{"formula": "Ti(NMe2)4 adsorbed on Ge(100)-(2×1), with one Cl on each dimer atom", "case": "coverage 0.78 × 10¹⁴ cm⁻², molecular state", "xc": "r2SCAN+rVV10", "remark": "the gap nearly closes, so it's sensitive to the cell and method; at best metastable, as a reacted form is lower in r2SCAN+rVV10", "shortest nonbonded Ti···Cl distance between adsorbate Ti and surface Cl [Å]": 3.95, "maximum change in Ti–N bond length upon adsorption [Å]": 0.015}